Task: estimate the HSE06 result for N on O's site near the interface of amorphous Al2O3 on amorphous InGaZnO4 (6.6 Å into the amorphous InGaZnO4 from interface 2, at a site bonded to 2 Ga + 1 In + 1 Zn) (remark: one site in one model; the glass itself may hold the carrier; includes a wider rearrangement of the stack; not converged with the cell's size; an unsure charge correction; this method missed its lab check).
Answer: E(+5/-1) − EV, with EV of amorphous InGaZnO₄ 2.03 eV, depth of the (+5/-1) defect level below the conduction band edge of amorphous InGaZnO₄ 0.60 eV, E(+5/-1) − EV, with EV of amorphous Al₂O₃ 1.96 eV and depth of the (+5/-1) defect level below the conduction band edge of amorphous Al₂O₃ 3.47 eV

Q: What does TASK give for an O vacancy with added H and F near the interface of amorphous SiO₂ on amorphous InGaZnO₄ (1.2 Å into the amorphous InGaZnO4 from interface 2) (remark: one site in one model; a metastable level in HSE06; the same calculation in HSE06 missed its lab check)?
A: The E(+1/0) − EV, with EV of amorphous InGaZnO₄ is 1.08 eV.